1. hcp Ru (20-21)[1-210] symmetrical tilt grain boundary containing N, interstitial dopant, areal concentration 1.39×10¹⁸ m⁻²: r2SCAN shortest N-Ru distance 2.03 Å, Bader charge of the N solute -1.09 e, expansion normal to the boundary, relative to the clean one 0.07 Å